Calculated properties

compound & symmetry & theory & crystallographic density D$_{x}$ [g/cm³] & decomposition energy ΔE$_{d}$ (compound minus competing phases) [meV per atom] & cohesion energy [eV/atom] \\
\hline
CuGeAsS & R3m & DFT-r2SCAN & 5.04 & -18 & 3.66 \\